Simulation summary

Formula & Space group & Case & Theory & Result \\
\hline
tetragonal Pt5Rh3 & I4/mmm & Zn_Pt (next to 8 Pt and 4 Rh), dopant: Zn, 20% & r2SCAN & DOS within ~0.4 eV of E_F 1.031 states/eV per atom \\
tetragonal USiS & P4/nmm & (100) face, 5.6 Å thick film & LDA & magnetic moment per atom 0.56 Bohr magnetons per atom \\
tetragonal YGeS & I4/mmm & In_Ge, 1 out of 10 & r2SCAN & energy of substitution 0.15 eV \\
stannite InMn2CuSe4 & - & - & r2SCAN+rVV10 & largest on-site spin moment 4.330 μB \\